C11H12NO5P (No. 4) by r2SCAN + spin-orbit coupling -> valence-band spin splitting Δv 0.00 meV, spin splitting of the conduction band 0.00 meV
SrIn2N2 (strontium indium nitride) (No. 194) by r2SCAN + spin-orbit coupling -> valence-band spin splitting Δv 0.00 meV, linear spin-splitting coefficient for holes 0.00 eV Å, spin splitting of the conduction band 0.00 meV, CB spin-splitting coefficient α 0.00 eV Å
HgZn3Te4 (mercury zinc telluride) (No. 31) by r2SCAN + spin-orbit coupling -> valence-band spin splitting Δv 0.00 meV, linear spin-splitting coefficient for holes 0.08 eV Å, spin splitting of the conduction band 0.00 meV, CB spin-splitting coefficient α 0.21 eV Å
RbNaIn2Br8 (rubidium sodium indium bromide) (No. 119) by r2SCAN + spin-orbit coupling -> valence-band spin splitting Δv 0.00 meV, spin splitting of the conduction band 0.00 meV
C17H18N2O (No. 4) by r2SCAN + spin-orbit coupling -> valence-band spin splitting Δv 0.00 meV, spin splitting of the conduction band 0.00 meV
C10H22 (P-1) by r2SCAN + spin-orbit coupling -> valence-band spin splitting Δv 0.00 meV, linear spin-splitting coefficient for holes 0.00 eV Å, spin splitting of the conduction band 0.00 meV, CB spin-splitting coefficient α 0.00 eV Å
Cd2OSe (No. 122) by r2SCAN + spin-orbit coupling -> valence-band spin splitting Δv 0.00 meV, linear spin-splitting coefficient for holes 0.08 eV Å, spin splitting of the conduction band 0.00 meV
C15H12O5 (P-1) by r2SCAN + spin-orbit coupling -> valence-band spin splitting Δv 0.00 meV, linear spin-splitting coefficient for holes 0.00 eV Å, spin splitting of the conduction band 0.00 meV, CB spin-splitting coefficient α 0.00 eV Å
ZnSbI (Cmcm) by r2SCAN + spin-orbit coupling -> valence-band spin splitting Δv 0.00 meV, linear spin-splitting coefficient for holes 0.00 eV Å, spin splitting of the conduction band 0.00 meV, CB spin-splitting coefficient α 0.00 eV Å
tetragonal NaTaO3 (P4/mbm) by r2SCAN + spin-orbit coupling -> valence-band spin splitting Δv 0.00 meV, linear spin-splitting coefficient for holes 0.00 eV Å, conduction-band spin-orbit splitting ΔSO 0.43 eV, spin splitting of the conduction band 0.00 meV, CB spin-splitting coefficient α 0.00 eV Å
La3MgAlTe7 (P63) by r2SCAN + spin-orbit coupling -> valence-band spin splitting Δv 6 meV, linear spin-splitting coefficient for holes 0.15 eV Å, spin splitting of the conduction band 13 meV
BaCuScTe3 (barium copper scandium telluride) (No. 11) by r2SCAN + spin-orbit coupling -> valence-band spin splitting Δv 0.00 meV, linear spin-splitting coefficient for holes 0.00 eV Å, spin splitting of the conduction band 0.00 meV, CB spin-splitting coefficient α 0.00 eV Å